α-quartz SiO2 in P3221, B on Si's site next to interstitial Na, in its lowest form at each charge | DD-r2SCAN (remark: not checked against measurements) | relaxation volume (charge 0): -2.1 Å³ | slope of the formation energy with tensile biaxial strain in the (001) plane (charge 0): -23 meV/% | slope of the formation energy with tensile strain under uniaxial stress along [100] (charge 0, minimum over orientations): -35 meV/% | slope of the formation energy with tensile strain under uniaxial stress along [100] (charge 0, maximum over orientations): 35 meV/%
2×2-reconstructed GaN(0001) surface with N adatoms and H coverage, reaction AlCl3(g) + H* → AlCl2* + HCl(g) (exchange with a surface group; the molecule's Cl atom bonds to the surface group's H atom, and the rest of the molecule stays on the surface) at a surface N adatom, 1.05 nm² cell | rev-vdW-DF2//r2SCAN+rVV10 (remark: not checked against measurements; a lower path may exist; no saddle was found) | activation barrier (from the adsorbed state): 3.34 eV
transition state of the gas-phase reaction Hf(CH3O)(MeCp)2(CH3) + HOSiH2OSiH2OH → Hf(OSiH2OSiH2OH)(CH3O)(MeCp)(CH3) + MeCpH, singlet path, step 2 of 2; path: direct proton transfer from the second OH; second reactant: a molecular model of a pair of neighbouring silanols; surface modeled: silica; MeCpH: 1-methylcyclopentadiene | ωB97X-D3(BJ) | magnitude of the imaginary frequency: 964 cm-1 | Hf-O distance (additional bond between the two reactants): 2.25 Å | Hf-O Mayer bond order (additional bond between the two reactants): 0.46 | total Hirshfeld charge on the first reactant's atoms: 0.19 e
gas-phase abstraction process Al(CH3CH(CH3)O)(CH3)2 + O → Al(CH3CH(CH2)O)(CH3)2 + OH | ωB97M-V//ωB97X-D3(BJ) (remark: this method missed its lab check on activation energies; the saddle lies below the separated products) | activation enthalpy at 298 K (from separated reactants, triplet path): -130.1 kJ/mol
bare GaAs(110), Cl atom (in Cl3Ti; bonded to Ti; one of 3 alike) of the adsorbed product of the step TiCl4 → TiCl3* + Cl*, coverage 0.74 per nm² | r2SCAN on r2SCAN+rVV10 geometries (remark: the product may have lower forms; less sure, as electrons probably drifted into a level that the hole pulls down) | Bader charge of Cl (with the core hole, counting its charge): 0.04 e | adsorbate's gain of Bader electrons with the core hole (which overstates the charge transfer): 0.36
initially bare Rh(111), after adsorbing 1.3 N per nm², removal of one surface atom as Rh(g), 0.75 nm² cell | RPBE//r2SCAN+rVV10 (remark: not checked against measurements; an upper bound; its electronic state is in doubt; r2SCAN+rVV10's magnetism here may be an artefact) | removal energy (at the easiest site found, with any ligands taken from the surface): 6.37 eV
first-order saddle point on the gas-phase addition pathway from WO2Cl2 + HCOOH to WO(HCOO)(OH)Cl2, singlet path, step 2 of 2 | ωB97X-D3(BJ) | H-O distance (bond that the reaction breaks): 1.86 Å | H-O Mayer bond order (bond that the reaction breaks): 0.07 | W-O distance (bond that the reaction forms): 2.00 Å | W-O Mayer bond order (bond that the reaction forms): 0.80 | H-O distance (bond that the reaction forms): 0.98 Å | H-O Mayer bond order (bond that the reaction forms): 0.88
hydroxylated m-HfO2(-111) with 2.3 terminal and 2.3 bridging OH per nm², reaction O-AlMe2* + H2O → O-AlMe(OH)* + CH4 (co-reactant's ligand exchange; following O-H* + AlMe3 → O-AlMe2* + CH4; the grafted Al is bonded to one O and one OH of the surface), 1.31 nm² cell | r2SCAN+rVV10 | length of the new Al-O bond in the product: 1.81 Å